LaPtGa3 (space group I4mm) was studied in BLYP, where its computed band-gap energy equals 0.0 eV.

ZrCoZn5 (space group P4/mmm) ((001) in-plane biaxial strain of -0.8%) was studied in DFT (PBEsol), where its computed band-gap energy equals 0.0 eV.